Simulation summary

## potassium copper phosphide K3Cu3P2 [R-3m]
r2SCAN+rVV10 results
elastic shear modulus: 15 GPa
Young's modulus of elasticity: 39 GPa

## AlSbTeZn [Pmm2]
r2SCAN+rVV10 results
elastic shear modulus: 28 GPa
Young's modulus of elasticity: 71 GPa

## LiMnCrO4 [P4122]
r2SCAN+U results
elastic shear modulus: 78 GPa
Young's modulus of elasticity: 198 GPa

## thallium bismuth telluride [P6_3/mmc]
r2SCAN+rVV10 results
elastic shear modulus: 17 GPa
Young's modulus of elasticity: 44 GPa

## 2H-MoSe2 [P63/mmc]
r2SCAN+rVV10 results
elastic shear modulus: 27 GPa
Young's modulus of elasticity: 68 GPa

## neodymium palladium platinum oxide Nd2PdPtO5 [P4_1]
DFT-r2SCAN results
elastic shear modulus: 61 GPa
Young's modulus of elasticity: 162 GPa

## intermetallic ZnGaAl2 [R-3m]
r2SCAN+rVV10 results
elastic shear modulus: 23 GPa
Young's modulus of elasticity: 64 GPa

## Ge3Nb12Sb [Fm-3]
DFT-r2SCAN results
elastic shear modulus: 67 GPa
Young's modulus of elasticity: 178 GPa

## B2CErFe2 [I4/mmm]
DFT-r2SCAN results
elastic shear modulus: 88 GPa
Young's modulus of elasticity: 220 GPa

## indium monoxide [I4/mmm]
DFT-r2SCAN results
elastic shear modulus: 27 GPa
Young's modulus of elasticity: 75 GPa

## CdGeIn2N4 [Pc]
DFT-r2SCAN results
elastic shear modulus: 63 GPa
Young's modulus of elasticity: 166 GPa

## calcium magnesium aluminum carbide Ca4MgAl10C10 [P-3m1]
DFT-r2SCAN results
elastic shear modulus: 113 GPa
Young's modulus of elasticity: 264 GPa